When Hf2TaPt9 (P4/mmm) is calculated with r2SCAN meta-GGA, the a-axis lattice constant is 3.990 Å and the unit-cell parameter c is 12.02 Å.
We ran optPBE-vdW on Ge substituting for Ga (site 1 of 4) in Ga4Al3As6Sb (R3m) (1 in 12) and found that its computed energy gap between occupied and unoccupied states is 0.000 eV.
We ran r2SCAN+rVV10 on Ag2AlBO4 (I-4) and found that its V/N is 10.8 Å3/atom.
We ran r2SCAN meta-GGA on Ta2VMo3 (P4/mmm) and found that its a-axis lattice constant is 3.171 Å, its unit-cell parameter c is 9.482 Å, its ρ is 12.20 g/cm³, its mean NN distance is 2.729 Å and its shortest nearest-neighbor distance is 2.694 Å.
We ran HSE06 hybrid DFT on the (10-10) facet of ordered HfAs0.5P0.5 (R-3m) (5.3 Å film) (remark: doubtful: it includes the strain energy of another functional's geometry) and found that its surface energy is 1.93 J m-2.
We ran PET-OMat-S (machine-learned potential) on Mo substituting for Cd in chalcopyrite CdSnAs2 (I-42d) (1 in 8) and found that its energy of substitution is 2.01 eV.
When Ge substituting for As in In4P2AsSb (I-4) (1 in 5) is calculated with r2SCAN meta-GGA (remark: doubtful), the energy of substitution is 1.40 eV.
When Nb substituting for Hf (site 1 of 3) in Hf5RuZn4 (P4/mmm) (1 in 20) is calculated with WC (remark: doubtful: it includes the strain energy of another functional's geometry), the energy of substitution is 0.61 eV.